At the DFT-HSE06 level, neutral Al on the Ge site in trigonal La3RhAl3Ge2 [#157] (27-atom supercell) shows a N(E) within ~0.4 eV of E_F of 0.299 states/eV per atom. At the r2SCAN+rVV10+SOC level, In at the Sb position (next to 1 Au, 2 Pd and 1 Sb) in rhombohedral Pd3AuSb8 [#148] (1 in every 16 substituted) shows a N(E) within ~0.4 eV of E_F of 0.344 states/eV per atom. At the DFT-PBEsol level, trigonal Mg3IrGa3Ge2 [#157] shows a N(E) within ~0.4 eV of E_F of 0.333 states/eV per atom. At the DFT-PBEsol level, orthorhombic PtRh4Ni3 [#25] shows a N(E) within ~0.4 eV of E_F of 1.590 states/eV per atom, a spin polarisation in the vicinity of the Fermi level of -9.09 % and a maximum atom-resolved spin moment of 0.676 μ_B.